First-principles data

We ran r²SCAN on Hf6Co4Cu5Au (Amm2, orthorhombic) and found that its volume is 15 A^3/atom.